Simulation summary

Crystal, Symmetry, Case, experimental value, Method, Remark, ΔE_f [eV/atom]
Zr2Fe7, C2/m, -, -, DFT (PBEsol), -, -0.2
InS, "Fm-3m, no. 225", -, "InS (Pnnm): formation enthalpy -33.6 kcal/mol (298 K, combustion calorimetry)", DFT (r2SCAN), -, -0.6
CeCoSiH, "P4/nmm, no. 129", -, -, DFT (r2SCAN), -, -0.7
HfCo4Zn, "F-43m, no. 216", -, -, SevenNet-l3i5 (machine-learned potential), -, -0.3
TaMnNi2, "I4/mmm, no. 139", -, -, MS-B86bl, -, -0.2
NbMoS4, "R-3m, no. 166", 1/1 superlattice, -, rev-vdW-DF2, -, -1.0
LiYbAg2Sb2, P-3m1, -, -, PET-OMat-S (machine-learned potential), -, -0.5
Sr2Ni2Cu2SiGe, "P3m1, no. 156", 2/2 superlattice, -, AM05, doubtful: it includes the strain energy of another functional's geometry, -0.4